We ran MACE-MPA-0 (machine-learned potential) on tetragonal Sn2FeNbO6 (space group P4/mmm, no. 123) and found that its lowest optical-branch frequency at the BZ center (negative for an imaginary mode) is -198.1 cm-1.
We ran PET-MAD-S 1.6 (machine-learned potential) on PbHfMoO6 (space group F-43m) and found that its lowest optical-branch frequency at the BZ center (negative for an imaginary mode) is -90.74 cm-1.